Compound & Case & Method & Remark & Kinetic energy of the OH along the normal (at 6.35 fs) [eV] & Kinetic energy of the OH along the normal (at 13.46 fs) [eV] & Kinetic energy of the OH along the normal (at 20.19 fs) [eV] & Kinetic energy of the OH along the normal (at 29.11 fs) [eV] & Kinetic energy of the OH along the normal (at 39.61 fs) [eV] & Kinetic energy of the OH along the normal (at 51.61 fs) [eV] \\
\hline
amorphous HfO2 with 6.7 OH per nm² & recoil ejection of OH from the surface, one run with OH recoiling as a unit at an initial 6.675 eV along the outward normal, bound to the surface by 1 O–Hf bond, its O starting 0.54 Å below the uppermost atom, 1.19 nm² supercell at 0 K & r2SCAN molecular dynamics & a learned potential made the glass & 5.66 & 4.22 & 3.26 & 2.42 & 1.81 & 1.42 \\